{"formula": "Cd₂AsBr", "sg": "No. 156", "case": "+1% equibiaxial strain in (0001), other strain components zero", "xc": "PBEsol", "⟨dNN⟩ [Å]": 2.641, "shortest Cd–neighbor distance in the first coordination shell [Å]": 2.543, "first-shell Cd bond distance (max.) [Å]": 2.596}
{"formula": "TaNbCo6", "sg": "P4/mmm", "xc": "PBE", "unit-cell edge length a [Å]": 3.631, "c-axis lattice parameter [Å]": 7.262, "crystal density [g cm⁻³]": 10.88, "⟨dNN⟩ [Å]": 2.567, "shortest Co–neighbor distance in the first coordination shell [Å]": 2.566, "first-shell Co bond distance (max.) [Å]": 2.569}
{"formula": "Ga₄Al₂P₅As", "sg": "No. 25", "case": "-0.5% uniaxial deformation along [010]", "xc": "PBEsol", "hole effective mass (harmonic mean over directions) [m_0]": 0.232, "E_strain [meV/atom]": 0.209, "stress along the uniaxial loading direction (positive for tension) [GPa]": -0.652}
{"formula": "ordered Sc₀.₅Al₀.₅N", "sg": "No. 166", "xc": "PBE", "isotropic shear modulus μ (Hill approximation) [GPa]": 154.4, "Hill Young's modulus EH [GPa]": 374.9, "single-crystal elastic constant C11 [GPa]": 445.2, "single-crystal elastic constant C12 [GPa]": 122.4, "single-crystal elastic constant C13 [GPa]": 81.08}
{"formula": "BaPbZr₂O₆", "sg": "No. 25", "case": "+1% uniaxial deformation along [010]", "xc": "HSE06@PBE", "computed Eg^dir [eV]": 4.999}
{"formula": "LiAgCO₃", "sg": "No. 1", "case": "ordered P1 structure with 67% unlike-atom pairs", "xc": "PBEsol", "electron effective mass [m_0]": 0.97}
{"formula": "Sn₂GeSiO₈", "sg": "No. 5", "case": "biaxially strained by +1.5% in the (100) plane", "xc": "PBEsol", "E_strain [meV/atom]": 0.289, "average in-plane normal stress (+ tensile, − compressive) [GPa]": 0.454}
{"formula": "NaBaIn₂GaP₄", "sg": "No. 111", "case": "-3% uniaxial deformation along [001]", "xc": "PBE", "remark": "doubtful", "DOS within ~0.2 eV of EF [states/eV per atom]": 0.050}
{"formula": "SnGeSi₄", "sg": "No. 156", "xc": "MACE-MPA-0 (machine-learned potential)", "remark": "without LO-TO splitting", "highest Γ-point phonon frequency [cm⁻¹]": 397}
{"formula": "HfTa₂C₂Si", "sg": "No. 164", "case": "pressurized to 2.5 GPa", "xc": "PBEsol", "volume per atom [Å3/atom]": 13.1}
{"formula": "Cs₂CuF₄", "sg": "No. 139", "case": "pressurized to 2 GPa", "xc": "PBEsol", "DOS within ~0.2 eV of EF [states/eV per atom]": 0.146, "spin polarization around the Fermi energy [%]": -95.91, "maximum site-projected spin moment [Bohr magnetons]": 0.708}
{"formula": "zinc silicon nitride (ZnSiN₂)", "sg": "No. 160", "xc": "PBE+D3(BJ)", "hole effective mass (harmonic mean over directions) [m_0]": 0.570, "isotropic shear modulus μ (Hill approximation) [GPa]": 91.85, "Hill Young's modulus EH [GPa]": 235.5, "single-crystal elastic constant C11 [GPa]": 327.1, "single-crystal elastic constant C12 [GPa]": 115.9}
{"formula": "NbVWO₈", "sg": "No. 8", "xc": "PET-MAD-S 1.6 (machine-learned potential)", "remark": "without LO-TO splitting", "highest Γ-point phonon frequency [cm⁻¹]": 964}
{"formula": "TiNb₂N₃", "sg": "No. 164", "xc": "PBE+D2", "computed energy gap [eV]": 0.00}
{"formula": "FeAlO3", "sg": "R32", "case": "at 4 GPa", "xc": "PET-OMat-S (machine-learned potential)", "remark": "without LO-TO splitting", "highest Γ-point phonon frequency [cm⁻¹]": 684}
{"formula": "Te₂As₂S", "sg": "No. 12", "case": "+2.4% equibiaxial strain in (100), other strain components zero", "xc": "LDA", "E_strain [meV/atom]": 10.03, "average in-plane normal stress (+ tensile, − compressive) [GPa]": 2.554}